First-principles data

When the reaction Si-O + CH3OH → Si-OCH3 + H-O of one molecule with one Si-O bond in porous low-k organosilicate glass (SiCOH) with two methyl groups per three Si atoms (simulated as Si27C18O45H54) (one 1.63 Å bond chosen for a low-energy final state, first coordination shell 3 O + 1 C around the attacked Si and 2 Si around the leaving O, whose bond angle is 138°) is calculated with r2SCAN+rVV10 (remark: barely checked against measurements; the glass is a bond-switching model; probably about 0.2 eV too low, to judge by coupled cluster on molecules; the highest of 2 saddles; a higher saddle may lie on the way), the relative TS energy ΔETS (w.r.t. the gas-phase reactant and guest-free glass) is 1.13 eV and the ETS − E(lowest state of the molecule beside the bond) is 1.52 eV.
When an O atom (bonded to 3 In; 3.86 Å from the defect) at interstitial H (charge -1; as a hydroxyl; nearest metals Ga at 2.5 Å, In at 2.7 Å, In at 2.9 Å, In at 2.9 Å and In at 2.9 Å) in amorphous InGaZnO_x (In/Ga/Zn molar ratio 10/1/1) is calculated with HSE06 on r2SCAN geometries (remark: such values missed their lab check; a learned potential made the glass; metals trap two of the electrons, and in HSE06 such forms are almost never as stable as charge +1; the sign means little, as η is near 1), the C_Q(¹⁷O) is 3.09 MHz.
When the complex formed by N-site O and Ga-site Mn in GaN (charge 0, spin 5/2, about Cs symmetry, nucleus: Ga with 4 N at 1.91 to 1.96 Å, 3.16 Å from the atom with the most spin, mean of 2 alike) is calculated with DD-PBE0 on HSE06 geometries, the ⁶⁹Ga quadrupolar coupling constant CQ is -9.11 MHz and the site spin magnetisation (Voronoi-cell integration) is 0.009 electrons.
When Ti occupying Mo sites at the coincidence-lattice interface of tetragonal MoSi2(110) against N-terminated TiN(111) (A = 0.71 nm² per solute, coincidence lattice of 4:9 surface meshes, azimuthal rotation 0.1°, TiN strained by 0.9% and 0.6%) is calculated with r2SCAN meta-GGA (remark: not checked against measurements; an idealized interface, with no sites tried inside the TiN; a lower, rearranged form isn't counted; the fracture surfaces are metastable), the surface segregation energy of a substitutional solute from bulk MoSi2 onto the MoSi2 fracture surface (< 0 when bound) is -1.65 eV.